According to RPBE, interstitial F complexed with substitutional S (F$_\text{i}$–S$_\text{Ge}$) in diamond-cubic Ge (C_3v configuration in the +1 charge state, lattice constants fixed at measured values) (remark: the cell may be too small) has a bond length F-Ge (at the defect, 64-site cell, one k-point) of 1.968 Å and a mean distance from S to 3 Ge neighbours (for the defect's S, 64-site cell, one k-point) of 2.465 Å.